formula  symmetry  functional  5s orbital population per Te atom (occupied states)  VBM-referenced center of mass of the occupied Te 5s partial DOS [eV]  5p orbital population per Te atom (occupied states)  VBM-referenced center of mass of the occupied Te 5p partial DOS [eV]
AuSbTe  C2/c  r²SCAN+rVV10  1.9  -11.37  4.3  -2.98